We ran r2SCAN+rVV10 on wz-AlN with a cation-site Lu concentration of 16.7% ((0001) film at +2% biaxial strain, one quasi-random Al40Lu8N48 cell, lowest unconstrained path found for polarization reversal in 48 formula units) and found that its volume per cation site (at the transition state) is 23.12 Å³, its c/a ratio (at the transition state) is 1.525 and its calculated band gap (at the transition state) is 3.46 eV.

When a vacancy of P in free-standing monolayer phosphorene is calculated with hybrid DFT (HSE06), the most stable charge with Fermi level in mid gap is 0.00 e, the highest stable charge is 0.00 e and the lowest stable charge is -1 e.

We ran r2SCAN+rVV10 on wurtzite-type AlN with lithium substituted on 8.33% and vanadium on 8.33% of the cation sites (stress-free, one quasi-random Al40Li4V4N48 cell) (remark: only r2SCAN+rVV10 found the lowest electronic state) and found that its effective coordination number of Al is 3.8, its mean bond length of Al is 1.880 Å, its effective coordination number of Li is 3.8, its mean bond length of Li is 2.027 Å, its effective coordination number of V is 3.8 and its mean bond length of V is 1.832 Å.

When a Zn atom (bonded to 4 O; 2.80 Å from the defect) at an O vacancy (charge 0; the missing O was bonded to 2 In and 1 Zn; nearest metals In at 2.1 Å, In at 2.2 Å, Zn at 2.5 Å, Zn at 2.8 Å and Zn at 3.6 Å) in low-density a-InGaZnO4 model with ρ = 4.75 g·cm⁻³ is calculated with LAK on r2SCAN geometries (remark: such values missed their lab check; a learned potential made the glass), the quadrupole coupling C_Q of ⁶⁷Zn is 31.8 MHz.

We ran rev-vdW-DF2 on CH2CHI adsorbed on Ir(111) (remark: this method missed its lab check; some starts fell apart, so it may be short-lived) and found that its adsorption energy (negative if bound) is -1.89 eV and its formation energy (against CH4(g), HI(g) and H2(g)) is 0.98 eV.

When the elementary step SiCl3CH3* → SiCl2CH3* + Cl* on the Si-terminated (210) surface of HfSi (cell with b < c < a) is calculated with harmonic transition-state theory on rev-vdW-DF2 (remark: this method missed its lab check on barriers), the log10 of the forward rate constant in s⁻¹ (200 °C) is 9.0, the log10 of the forward rate constant in s⁻¹ (300 °C) is 9.6, the log10 of the forward rate constant in s⁻¹ (400 °C) is 10.0, the log10 of the backward rate constant in s⁻¹ (300 °C, per site at unit coverages) is -6.8 and the log10 of the reaction probability per collision from the gas (300 °C) is -0.9.

When an ordered monolayer of the carboxylic acid C19H38O2 (R-COOH → RCOO* + H*, R = octadecyl, H* on a surface anion) on clean TiO2 anatase (101) (5.17 molecules per nm², 2 per cell) is calculated with rev-vdW-DF2 (remark: this kind of calculation missed its lab check; such changes were mostly too negative), the change in work function on coating (the step in the vacuum level, with no band bending) is -0.98 eV.

When the dissociative attachment process e + TiF4(CO) → F + TiF3(CO)⁻ in the gas phase is calculated with ωB97M-V//ωB97X-D3(BJ) (remark: not checked against measurements), the thermochemical threshold energy at 0 K is 3.61 eV.

When thermally activated (plasma-free) ALD of MoSi2 on tetragonal MoSi2(112) with Si termination, half-cycles in the order Mo(C6H6)2, SiH3N(CH3)2 (doses: 10 Pa for 2 s then 100 Pa for 10 s, with 5 s purges) is calculated with a mean-field microkinetic model on optB88-vdW//rev-vdW-DF2 (worse than guessing on published processes) (remark: this model missed its lab check; the model has no sink for the precursor's carbon, so any that stays limits growth; saturation is unsure, as dense layers rebuild the surface; no growth of MoSi2; that may be false, as this functional puts deposition too far uphill; the lack of growth may be false, as a ligand can't leave in the model), the net Mo growth per cycle (100 °C) is 0.00 atoms/nm² and the net Si growth per cycle (100 °C) is 0.00 atoms/nm².

We ran ωB97M-V//r2SCAN+rVV10 on the reaction Al(py)* + pyridine(g) → Al(py)2* (py = pyridine) at the added Al atom (originally bonded to 5 F) on α-AlF3(01-12) with an added AlF3 monomer (1.92 nm² cell) (remark: not checked against measurements; a state may be metastable; crowded by its periodic images) and found that its reaction energy of the ligand's uptake is -1.81 eV.

When an O atom (bonded to 1 In and 3 Zn; 2.46 Å from the defect) at an O vacancy holding two H (charge +2; as one H on metal and a hydroxyl; the missing O was bonded to 1 In, 2 Ga and 1 Zn; nearest metals Ga at 1.7 Å, Ga at 2.2 Å, In at 2.4 Å, Zn at 2.5 Å and Zn at 3.6 Å) in amorphous indium gallium zinc oxide with an atomic ratio of In:Ga:Zn = 1:2:1 is calculated with HSE06 on r2SCAN geometries (remark: such values missed their lab check; a learned potential made the glass), the quadrupole coupling C_Q of ¹⁷O is 1.51 MHz.

When a magnesium interstitial defect (Mg_{i}) in cristobalite-like GeSe2 in I-42d, No. 122 (with the pure elements as reservoirs) is calculated with hybrid DFT (HSE06) (remark: a lower state may be missing; not checked against measurements), the formation energy with Fermi level in mid gap is -0.96 eV, the most stable charge with Fermi level in mid gap is 2 e, the formation energy with Fermi level at valence band top (charge +2) is -3.43 eV and the formation energy with Fermi level at valence band top (charge 0) is -0.46 eV.

When a substitutional zinc impurity at the silicon site (Zn_{Si}) in β-Si3N4 (charge -2, no free-carrier scattering, averaged over directions) is calculated with r2SCAN + T-matrix and Boltzmann transport (remark: this method missed its lab check on dopants that give free carriers; the defect's scattering is probably a little low; may not be converged in the phonon mesh; this method makes the pure crystal's conductivity far too high), the lattice thermal conductivity at 300 K (1e17 defects/cm³) is 204 W/(m K), the lattice thermal conductivity at 300 K (1e18 defects/cm³) is 197 W/(m K), the lattice thermal conductivity at 300 K (1e19 defects/cm³) is 157 W/(m K) and the lattice thermal conductivity at 300 K (1e20 defects/cm³) is 78.1 W/(m K).

We ran ωB97M-V without VV10//ωB97X-D3(BJ) on gaseous BCl(OH) (name: chloro(hydroxo)boron) (remark: not checked against measurements) and found that its mean static electronic polarizability is 5.55 Å³.

When a boron interstitial defect (B_{i}) in Si (charge 0, spin 1/2, about Cs symmetry, nucleus: B with 4 Si at 1.98 to 2.14 Å, part of the defect and with the most spin) is calculated with r2SCAN on HSE06 geometries (remark: this charge is never the stable one; in a test radical the isotropic part was over 25% off the all-electron value), the isotropic ¹¹B hyperfine coupling a is 67.4 MHz and the axial ¹¹B hyperfine coupling b (A∥ = a + 2b) is 22.2 MHz.

We ran DFT (r2SCAN) on the hydrogen-hydrogen pair (H_{i}–H_{i}) in ZnO (charge 0, C3v symmetry, local vibrational mode: the 2nd highest of 3, mainly a rattling of the whole H2 molecule, 2-fold degenerate) and found that its isotope shift of the harmonic wavenumber (D in place of H at both of the defect's H) is -252.4 cm-1 and its harmonic H/D wavenumber ratio (D in place of H at both of the defect's H) is 1.366.

We ran B2GP-PLYP-D3(BJ)//ωB97X-D3(BJ) on the gas-phase dissociative ionization e⁻ + ZnH(NMe2) → Zn(NMe2)⁺ + H + 2 e⁻ (remark: not checked against measurements) and found that its thermochemical threshold energy at 0 K is 10.64 eV.

When one added water molecule (whole or as two hydroxyls) in amorphous In-Ga oxide (In:Ga = 1:2) (at a site beside a void where it rests at charge 0 as two hydroxyls, with O bonded to Ga at 1.85 Å, Ga at 2.02 Å, and O bonded to Ga at 1.84 Å, Ga at 1.87 Å) is calculated with HISS (remark: a learned potential made the glass; not checked against measurements, and a related check on crystals missed; one site in one model), the energy as two hydroxyls less that as the whole molecule is -1.53 eV.

We ran scalar-relativistic r2SCAN on a neutral C atom interacting with a neutral Al atom in vacuum (lowest electronic state found, relative to the separate atoms) (remark: not checked against measurements) and found that its interaction energy (1.3 Å apart) is 4.200 eV, its interaction energy (1.4 Å apart) is 1.138 eV, its interaction energy (1.5 Å apart) is -0.735 eV and its interaction energy (1.6 Å apart) is -2.109 eV.

When the gas-phase reaction Y(OH)3 → Y(OH)2 + OH is calculated with r2SCAN-D4//PBE0-D3(BJ) (remark: not checked against measurements), the bond dissociation enthalpy at 298 K is 501.3 kJ/mol.

We ran PBEsol on r2SCAN+rVV10 geometries on a freestanding Hf0.5Zr0.5O2 membrane with (100) faces and 8 cation layers, derived from the tetragonal P42/nmc polymorph (indexed on a 3.6 × 3.6 × 5.2 Å cell, Hf and Zr in alternate planes, at -3% biaxial strain, bare) (remark: not checked against measurements) and found that its energy of the equally strained crystal that it was cut from relative to the bulk monoclinic (P21/c) phase without strain is 129.6 meV per cation.

When the reaction Ta((CH3)3CN)(N(CH3)2)2(NH3)* → Ta((CH3)3CN)(N(CH3)2)(NH3)* + N(CH3)2* on N-terminated ε-TaN(10-11) is calculated with optB88-vdW//rev-vdW-DF2 (remark: the same calculation in rev-vdW-DF2 missed its lab check; the barrier may be too low, as DFT didn't follow the whole path), the activation barrier from the adsorbed reactant is 0.64 eV.

We ran r2SCAN with HSE06 band edges on a substitutional molybdenum impurity at the tantalum site (Mo_{Ta}) in B-Ta2O5 (remark: such peaks were too low in GaN) and found that its emission peak if radiative (hole capture at charge 0) is 2.12 eV.

When La3Pt3Bi4 in I-43d (r2SCAN structure) is calculated with DFT (r2SCAN) (remark: without dispersion, so weakly bound layers or chains may lie too far apart), the product ρλ of resistivity and mean free path (constant mean free path) is 39.0 ×10⁻¹⁶ Ω m².

When wurtzite-type AlN with calcium substituted on 12.5% and hafnium on 12.5% of the cation sites (stress-free, one quasi-random Al36Ca6Hf6N48 cell, single domain) is calculated with r2SCAN+rVV10 (remark: not checked against measurements), the piezoelectric constant e33 is 1.94 C/m², the piezoelectric constant e31 is -0.66 C/m², the piezoelectric constant e15 is -0.29 C/m² and the piezoelectric constant e31,f of a clamped film is -1.60 C/m².

When Mg on Ga's site at the Ga core of the Lomer edge dislocation in GaAs in F-43m (Burgers vector 1/2⟨110⟩, line along ⟨110⟩, glide plane (001), core structure: 5/7 ring, one defect per 16.0 Å of line) is calculated with DFT (r2SCAN) (remark: this method missed its lab check in Si; the clean dislocation would itself be charged; includes the potential of a charged line, which depends on the cell; the crystal between the cell's cores is strongly sheared), the binding energy to the dislocation (positive if they attract, charge -1) is 0.41 eV.

We ran r2SCAN on HSE06 geometries on a substitutional cobalt impurity at the hafnium site (Co_{Hf}) in monoclinic HfO2 in P21/c, No. 14 (charge 0, spin 5/2, about C1 symmetry, nucleus: O with 3 Hf at 2.13 to 2.25 Å and 1 Co at 2.14 Å, 2.14 Å from the atom with the most spin) (remark: a lower, rearranged state exists) and found that its quadrupole coupling eQVzz/h of ¹⁷O is -1.46 MHz and its net spin on the atom (in its Voronoi cell) is 0.093 electrons.

We ran r2SCAN ΔSCF on r2SCAN+rVV10 geometries on a surface Ru atom (bonded to 6 Al and 4 Ru, and to N of the adsorbate; 0.2 Å above the adsorbate-free surface's top heavy atom) beside reacted SiH(NMe2)3 (split into C6H18N3Si (on Ru) and H (on Ru)) on bare RuAl(110) (coverage 1.00 per nm²) (remark: its lab check passed, but had no case like this; its calibration, in a metal, may not carry over; other products may be lower) and found that its core-level Ru 3d5/2 binding energy (from the Fermi level, calibrated to one measured line) is 278.91 eV.

When e + TiF3Cl → Cl + TiF3+ + 2e (dissociative ionization, gas phase) is calculated with B2GP-PLYP-D3(BJ)//ωB97X-D3(BJ) (remark: not checked against measurements), the thermochemical threshold energy at 0 K is 13.42 eV.

When IrCl3 + SiH2 → Ir(SiH2Cl)Cl2 (insertion, gas phase) is calculated with collision theory for hard spheres 5 Å across (remark: not checked against measurements; no saddle was found, and the real rate may be far lower; may be far slower at low pressure), the log10 of an upper bound on the rate constant in cm³ molecule⁻¹ s⁻¹ (100 °C, high-pressure limit) is -9.4, the log10 of an upper bound on the rate constant in cm³ molecule⁻¹ s⁻¹ (200 °C, high-pressure limit) is -9.3, the log10 of an upper bound on the rate constant in cm³ molecule⁻¹ s⁻¹ (300 °C, high-pressure limit) is -9.3 and the log10 of an upper bound on the rate constant in cm³ molecule⁻¹ s⁻¹ (400 °C, high-pressure limit) is -9.2.

When V_O near the interface of m-HfO2 (001) over amorphous SiO2 (2.5 Å into the monoclinic HfO2 from interface 1, at a site bonded to 4 Hf, Fermi level at the VBM of monoclinic HfO2, against O2 molecules) is calculated with HISS (remark: one site in one model; not checked against measurements), the formation energy (charge +2) is -1.56 eV, the formation energy (charge +1) is 2.62 eV, the formation energy (charge 0) is 6.70 eV, the formation energy (charge -1) is 12.53 eV and the formation energy (charge -2) is 18.82 eV.

We ran r2SCAN on r2SCAN+rVV10 geometries on the reaction Si-Si + NH3 → Si-NH2 + H-Si of one molecule with one Si-Si bond in amorphous hydrogenated silicon carbide (a-SiC:H) containing 42 at.% hydrogen (Si40C44H60 model) (mean over 3 typical bonds) (remark: barely checked against measurements; the glass is a bond-switching model; probably about 0.2 eV too low, to judge by coupled cluster on molecules; many such bonds gave no path; at some sites the attacked bond doesn't fully break) and found that its transition-state energy (relative to the free gas and the empty glass) is 3.11 eV and its activation barrier (from the molecule's lowest state beside the bond) is 2.55 eV.